DFT results

1. rhombohedral AgScO2 (01-12) on an α-CaF2 (111) substrate, fit 3: r²SCAN+rVV10 work of separation 0.793 J/m², shortest distance across 2.15 Å, interface dipole 0.212 eV
2. Fm-3m Cu(110) on Cmc21 Ge2ON2(110): r²SCAN+rVV10 (remark: this method failed a lab check: work of separation) work of separation 1.93 J/m²
3. tetragonal Pd4Se (110) on a tetragonal TiAl (101) substrate: r²SCAN+rVV10 work of separation 4.71 J/m², shortest distance across 2.52 Å, contact potential 0.300 eV
4. tetragonal InGaSb2 (100) [zincblende (110)] on a tetragonal CuGaSe2 (110) substrate: r²SCAN+rVV10 work of separation 0.503 J/m², shortest distance across 2.55 Å, interface dipole -0.327 eV